Formula	Space group	Functional	Remark	G_Hill [GPa]	VRH-averaged elastic modulus E [GPa]	Elastic stiffness constant C11 [GPa]	Elastic stiffness constant C12 [GPa]	Elastic stiffness constant C13 [GPa]	Elastic stiffness constant C33 [GPa]
Pb2HgSe3	P-3m1	DFT (LDA)	doubtful: the cell is unstable against strain in DFT	11.58	32.77	85.68	57.28	51.97	83.47